Computed values

An ordered monolayer of the alkyne C10H18 (R-C≡CH → RCC* + ½ H2, R = octyl) on bare Rh(111) (5.36 molecules per nm², 1 per cell) was studied in r2SCAN+rVV10 on rev-vdW-DF2 geometries (remark: not checked against measurements), where its reaction energy per molecule (from the uncoated surface and the gas, negative if favourable) equals -2.76 eV and its work function of the uncoated surface equals 5.25 eV. An ordered monolayer of the alcohol C12H26O (R-OH → RO* + ½ H2, R = dodecyl) on clean TiN(100) surface (grafting density 3.2 molecules/nm², 2 per simulation cell) was studied in BEEF-vdW on rev-vdW-DF2 geometries (remark: not checked against measurements), where its reaction energy per molecule (from the uncoated surface and the gas, negative if favourable) equals -1.87 eV and its work function of the uncoated surface equals 3.14 eV. Within optB88-vdW on rev-vdW-DF2 geometries, an ordered monolayer of the thiol C18H38S (R-SH → RS* + ½ H2, R = octadecyl) on bare NiAl(110) (3.46 molecules per nm², 2 per cell) (remark: not checked against measurements) is found to have a reaction energy per molecule (from the uncoated surface and the gas, negative if favourable) of -3.19 eV. An ordered monolayer of the thiol C6H5F9S (R-SH → RS* + ½ H2, R = 1H,1H,2H,2H-perfluorohexyl) on clean Al(111) single-crystal surface (grafting density 2.9 molecules/nm², 1 per simulation cell) was studied in optB88-vdW on rev-vdW-DF2 geometries (remark: not checked against measurements; a thicker slab binds a little more weakly), where its reaction energy per molecule (from the uncoated surface and the gas, negative if favourable) equals -1.90 eV. An ordered monolayer of the sulfonic acid C4H10O3S (R-SO3H → RSO3* + H*, R = butyl, H* on a surface anion) on pristine (110) surface of rutile TiO2 (grafting density 5.23 molecules/nm², 2 per simulation cell) was studied in rev-vdW-DF2 (remark: not checked against measurements; sensitive to the slab's thickness; not every molecule is bonded to the surface; protons moved, so the layer isn't quite the equation's product), where its reaction energy per molecule (from the uncoated surface and the gas, negative if favourable) equals -1.71 eV and its reaction energy per area (from the uncoated surface and the gas, negative if favourable) equals -8.9 eV/nm².